DFT results

At the PBEsol ΔSCF on r2SCAN geometries level, In on Cd's site next to a vacancy of Cd in zinc-blende CdTe in F-43m (charge -1, atom: Te with 3 Cd at 2.78 to 2.79 Å, 2.6 Å from the defect) (remark: such values missed their lab check, which had only other elements) shows an E_B(Te 3d) − E_B(Te 3d, perfect crystal) of -0.68 eV.
At the HSE06 ΔSCF on r2SCAN geometries level, the platinum–tellurium complex (PtSi–TeSi) in diamond cubic Si (charge +2, atom: Te with 3 Si at 2.57 to 2.59 Å and 1 Pt at 2.59 Å, part of the defect) (remark: such values missed their lab check, which had only other elements; one k-point can split like atoms by about 0.3 eV) shows a Te 3d core-level shift with respect to Te_Si in the +2 charge state of -0.52 eV.